Simulation summary

compound & space group & system & theory & remark & result \\
\hline
dimerized Ge(100)-(2×1) slab with one Ge–OH and one Ge–H bond per dimer (all Ge–OH on the same side of the row) & - & band of the Ge-O stretch of OH bonded to Ge (2 modes per cell) at the reacting site before the step O-H* + Hf(NMe2)4 → O-Hf(NMe2)3* + HNMe2, 1.3 nm² cell & rev-vdW-DF2 & - & intensity-weighted centroid of the harmonic frequencies 612 1/cm \\
(110)-oriented silicon with hydrogen surface termination outside the reaction site & - & gain peak (mostly the Si-H stretch of SiH bonded to three Si) in the infrared difference spectrum (after less before, reacting groups only, field normal to the surface, 20 cm-1 line width) of the step SiH3Cl(g) → SiH3* + Cl* (at two bonded surface atoms (bare Si and bare Si)), 1.3 nm² cell & r2SCAN+rVV10 & the product may have lower forms & harmonic frequency 2176 1/cm \\
2H-molybdenum disulfide & #194 & N substituting for S paired with Nb substituting for Mo, 2H polytype, at the measured lattice, charge 0, Cs symmetry, local vibrational mode: the 2nd highest of 4 & DFT (PBEsol) & - & harmonic vibrational frequency 578 1/cm \\
carbon & #227 & Si on a lattice site paired with the H interstitial, charge +1, C1 symmetry, local vibrational mode: the highest of 2, an asymmetric C-H-C stretch & HSE06 at r2SCAN's lattice & rough, as the stretch pulls hard on its neighbours & harmonic vibrational frequency (96-site supercell, single k-point) 2979 1/cm \\